[MACE-MPA-0+D3(BJ) (machine-learned potential)] La5YO9 (P3m1): shear modulus (VRH average) = 33.98 GPa, polycrystalline Young's modulus (Hill) = 92.86 GPa, stiffness matrix element C11 = 192.2 GPa, stiffness matrix element C12 = 125.6 GPa, stiffness matrix element C13 = 81.97 GPa, stiffness matrix element C33 = 127.0 GPa
[DFT-PBEsol] Mn2Co2N (Cmmm, No. 65), under uniaxial strain of +1.5% in the [100] direction: net spin moment = 1.40 μB per atom